When the band of the symmetric Si-H stretch of SiH2 bonded to I and O (one mode per cell) at the reacting site after the step O-H* + SiH2I2 → O-SiH2I* + HI on α-cristobalite SiO2(101) with 4.9 single silanols per nm² (1.6 nm² cell) is calculated with r²SCAN+rVV10 (remark: such values missed their lab check in r2SCAN+rVV10; the product may have lower forms), the ω$_{harm}$ is 2265 1/cm, the anharmonic wavenumber ν̃_anh (Morse approximation) is 2187 1/cm and the harmonic band position after H → D exchange is 1619 1/cm.

When the $\mathrm{N_{Si}}$-$\mathrm{N_{Si}}$ associate in diamond cubic silicon (Fd$\bar{3}$m) (charge 0, D3d symmetry, local vibrational mode: the 2nd highest of 2, shared by the defect's N and N, 2-fold degenerate) is calculated with RPBE at r²SCAN's lattice, the harmonic mode frequency ω (64-site supercell, Brillouin zone sampled at one point) is 654 1/cm.